DFT results

With r2SCAN, we obtain for ZrCuGa (P6$_{3}$/mmc) a resistivity times mean free path along worst axis of 12.4 ×10⁻¹⁶ Ω m².

With r2SCAN+rVV10, we obtain for La$_{7}$SiBi$_{2}$N$_{2}$ (I4/mmm) a permittivity at 633 nm (ε1) of 6.1 and a permittivity at 633 nm (ε2) of 9.9.

With r2SCAN, we obtain for Mg2Pd4CuSb (R-3m) a bulk modulus of 126 GPa.

Calculations on Li$_{4}$PbTiO$_{6}$ (C2) with r2SCAN yield an electrons per atom (filled shells, Pb 6s) of 0.9, a band centre from the valence band top (filled shells, Pb 6s) of -6.82 eV, an electrons per atom (filled shells, Pb 6p) of 0.9, a band centre from the valence band top (filled shells, Pb 6p) of -3.43 eV, an electrons per atom (filled shells, Ti 3d) of 1.9 and a band centre from the valence band top (filled shells, Ti 3d) of -2.78 eV.

Calculations on La$_{4}$Pd$_{2}$Sn$_{5}$ (C2/m) with r2SCAN yield an electrons per atom (filled shells, La 5d) of 2.1, a band centre from the Fermi level (filled shells, La 5d) of -1.98 eV, an electrons per atom (filled shells, La 4f) of 0.1, a band centre from the Fermi level (filled shells, La 4f) of -1.45 eV, an electrons per atom (filled shells, Pd 4d) of 9.3 and a band centre from the Fermi level (filled shells, Pd 4d) of -3.31 eV.

With r2SCAN+rVV10, we obtain for TlDyIn2Cl6 (R3) an energy of formation of -1.7 eV per atom.

With r2SCAN, we obtain for InSn$_{5}$ (Cmmm) an absorption of a small sphere in water (400 to 700 nm) of 4.0 μm²/μm³ and an absorption of a small sphere in water (700 to 1350 nm) of 1.4 μm²/μm³.

With r2SCAN+rVV10, we obtain for Tl$_{2}$HgSnS$_{4}$ (I$\bar{4}$2m) a volume of 25 Å³ per atom.

With r2SCAN, we obtain for Ta$_{3}$V$_{2}$Ga$_{3}$ (P6$_{3}$/mcm) a net moment of 0.0 μB per atom.

With r2SCAN+rVV10, we obtain for Fr$_{2}$LiH$_{3}$ (Cmcm) a hole mass (along c) of 1.9 m_e, a hole mass (along b) of 1.9 m_e and a hole mass (along a) of 2.0 m_e.

Calculations on Zr$_{5}$Ga$_{2}$Sb (I4/mcm) with r2SCAN yield an absorption of a small sphere in water (400 to 700 nm) of 16 μm²/μm³ and an absorption of a small sphere in water (700 to 1350 nm) of 7.2 μm²/μm³.

With r2SCAN, we obtain for La2Ir3CuGa4 (P-4m2) a width of hyperbolic range of 0.00 eV and a mean interband ε2 from 800 to 2500 nm of 36.

With r2SCAN, we obtain for Sc$_{6}$InGa$_{5}$ (Immm) an interband ε2 (0.5 eV) of 17, an interband ε2 (0.75 eV) of 20, an interband ε2 (1 eV) of 29, an interband ε2 (1.25 eV) of 44, an interband ε2 (1.5 eV) of 36 and an interband ε2 (2 eV) of 25.

With r2SCAN, we obtain for Sr$_{2}$Ni$_{4}$ZnGe$_{3}$ (P$\bar{4}$m2) a quadrupole coupling size (Zn) of 9.63 MHz and a highest NQR line (Zn) of 2.89 MHz.

With r2SCAN, we obtain for Hf$_{2}$ZrRh$_{3}$ (P4/mmm) a reflectance (450 nm) of 36 %, a reflectance (550 nm) of 48 %, a reflectance (633 nm) of 52 % and a reflectance (650 nm) of 53 %.

With r2SCAN, we obtain for ZrTaCN (R3m) a bulk modulus of 288 GPa.